First-principles data

* MgO3Zn2 (I-4m2), (001) in-plane biaxial strain of +2%: MS1 energy relative to the unstrained cell 2.772 meV/atom, mean in-plane stress, positive in tension 1.834 GPa
* Hf4W (I4/m): PET-OMat-S (machine-learned potential) shear modulus (Hill average) 30.65 GPa, Young's modulus (Hill average) 83.25 GPa, elastic constant C11 125.8 GPa, elastic constant C12 82.98 GPa, elastic constant C13 77.47 GPa, elastic constant C33 154.9 GPa
* CaPd2Ge2 (I4/mmm): HSE density of states within about 0.2 eV of the Fermi level 0.420 states/eV per atom
* BiLiSr (P6_3/mmc): MACE-MPA-0+D3(BJ) (machine-learned potential) lowest optical phonon at the zone centre (negative if imaginary) 40.20 cm⁻¹
* Al2As5Ga3 (I-4m2): PET-OMat-S (machine-learned potential) volume 23.7 Å³/atom
* SrS3 (Aea2), on the lattice of BaS3: SOGGA lowest optical phonon at the zone centre (negative if imaginary) 36.59 cm⁻¹
* AsGa4N3 (P3m1), (10-10) in-plane biaxial strain of -1.5%: r²SCAN lattice constant c 11.11 Å, density 6.071 g/cm³, mean distance to the nearest neighbour 1.991 Å, shortest distance from Ga to its first shell of neighbours 1.929 Å, longest distance from Ga to its first shell of neighbours 2.027 Å, strain normal to the (10-10) plane 1.208 %
* Ag3KSe4Zr (P-43m): HSE calculated smallest direct gap 2.818 eV
* InPdPtSc (F-43m), (111) in-plane biaxial strain of -2.4%: GGA-PBEsol lowest optical phonon at the zone centre (negative if imaginary) 78.98 cm⁻¹
* GaN6Sc5 (Pmmm), with the lattice vectors of Sc5InN6: vdW-DF3-opt1 calculated band gap 0.35 eV
* HgMn3Se2Te2 (P3m1): HSE (remark: not the ground state) largest spin moment on one atom 4.566 μB
* MgHgSi2P4 (I-4): HSE energy of formation -0.32 eV/atom